Computed values

Task: estimate the r2SCAN result for CrSeTe (P3m1) (+2.25% shear, axes [0001] and [11-20]).
Answer: theoretical E_gap 0.00 eV

Task: estimate the LAK result for PbSe (Cmcm).
Answer: theoretical E_gap 1.45 eV
Experiment gives PbSe (cubic, Fm-3m) a band gap of 0.28 eV.

Task: estimate the PBEsol result for Au3In (Pm-3m).
Answer: theoretical E_gap 0.00 eV

Task: estimate the PBEsol result for MgHfO3 (R3c).
Answer: theoretical E_gap 5.12 eV